Simulation summary

r2SCAN+rVV10 gives Cd2SrCs2Te4 (space group C2/m) a gravimetric heat capacity at constant volume (298 K) of 0.203 kJ/(kg K).

r2SCAN+rVV10 predicts that Sr2SnSbAs (space group P21/m) has a gravimetric heat capacity at constant volume (298 K) of 0.247 kJ/(kg K).

r2SCAN+U gives Co2NiF6 (space group P4_2/mnm) a gravimetric heat capacity at constant volume (298 K) of 0.654 kJ/(kg K).

r2SCAN+rVV10 predicts that C3H3N3O2 (space group P2_1/c) has a gravimetric heat capacity at constant volume (298 K) of 0.969 kJ/(kg K).

r2SCAN+rVV10 predicts that In5AgSe4S4 (space group P-42m) has a gravimetric heat capacity at constant volume (298 K) of 0.291 kJ/(kg K).

r2SCAN predicts that CaSi2B2O8 (space group P-1) has a gravimetric heat capacity at constant volume (298 K) of 0.741 kJ/(kg K).

r2SCAN+rVV10 gives botallackite (Cu2O3H3Cl) a gravimetric heat capacity at constant volume (298 K) of 0.655 kJ/(kg K).

r2SCAN+U gives CoCs2O3 (space group Cmce) a gravimetric heat capacity at constant volume (298 K) of 0.343 kJ/(kg K).

r2SCAN predicts that BeZn3O4 (space group Pmn2_1) has a gravimetric heat capacity at constant volume (298 K) of 0.542 kJ/(kg K).

r2SCAN predicts that RbNa5Be8O11 (space group P-1) has a gravimetric heat capacity at constant volume (298 K) of 0.918 kJ/(kg K).

r2SCAN+U predicts that delafossite CoCuO2 has a gravimetric heat capacity at constant volume (298 K) of 0.455 kJ/(kg K).

r2SCAN predicts that AlLi3F6 (space group Pna2_1) has a gravimetric heat capacity at constant volume (298 K) of 1.20 kJ/(kg K).

r2SCAN predicts that GaDy3S6 (space group Cmc2_1) has a gravimetric heat capacity at constant volume (298 K) of 0.304 kJ/(kg K).

r2SCAN gives GaNi2Ti2Sb (space group I-42d) a gravimetric heat capacity at constant volume (298 K) of 0.339 kJ/(kg K).

r2SCAN gives PdRuZr2Sb2 (space group I-42d) a gravimetric heat capacity at constant volume (298 K) of 0.224 kJ/(kg K).

r2SCAN+U predicts that ferrobustamite (FeCa5Si6O18) has a gravimetric heat capacity at constant volume (298 K) of 0.714 kJ/(kg K).

r2SCAN predicts that Tm4Ba3O9 (space group R32) has a gravimetric heat capacity at constant volume (298 K) of 0.277 kJ/(kg K).

r2SCAN predicts that Na4B2O5 (space group C2/c) has a gravimetric heat capacity at constant volume (298 K) of 0.996 kJ/(kg K).

r2SCAN gives U3O10H2 (space group P-1) a gravimetric heat capacity at constant volume (298 K) of 0.311 kJ/(kg K).

r2SCAN gives alpha-WLa2O6 a gravimetric heat capacity at constant volume (298 K) of 0.318 kJ/(kg K).

r2SCAN gives LaAsO3 (space group P2_1/c) a gravimetric heat capacity at constant volume (298 K) of 0.382 kJ/(kg K).

r2SCAN gives Pb4Cu(SO4)2(OH)6 (space group P-1) a gravimetric heat capacity at constant volume (298 K) of 0.367 kJ/(kg K).

r2SCAN predicts that Cu2LaO4 (space group I4_1/a) has a gravimetric heat capacity at constant volume (298 K) of 0.421 kJ/(kg K).

r2SCAN+rVV10 predicts that Ba(OH)2·3H2O (space group Pnma) has a gravimetric heat capacity at constant volume (298 K) of 0.743 kJ/(kg K).

r2SCAN+U predicts that TaScNi2O6 (space group R3) has a gravimetric heat capacity at constant volume (298 K) of 0.436 kJ/(kg K).

r2SCAN gives MgSe2 (space group Pnnm) a gravimetric heat capacity at constant volume (298 K) of 0.385 kJ/(kg K).

r2SCAN+rVV10 gives Tl2SiSe3 (space group P-1) a gravimetric heat capacity at constant volume (298 K) of 0.209 kJ/(kg K).

r2SCAN+rVV10 predicts that CaTl2O2 (space group R-3m) has a gravimetric heat capacity at constant volume (298 K) of 0.236 kJ/(kg K).

r2SCAN+rVV10 predicts that HgAg2SiTe3Se (space group Cm) has a gravimetric heat capacity at constant volume (298 K) of 0.210 kJ/(kg K).

r2SCAN+U gives Ti2CaO4 (space group Cmcm) a gravimetric heat capacity at constant volume (298 K) of 0.675 kJ/(kg K).

r2SCAN+U predicts that LiMnF4·H2O (space group Pnma) has a gravimetric heat capacity at constant volume (298 K) of 1.03 kJ/(kg K).

r2SCAN predicts that Sr3NF3 (space group Pm-3m) has a gravimetric heat capacity at constant volume (298 K) of 0.479 kJ/(kg K).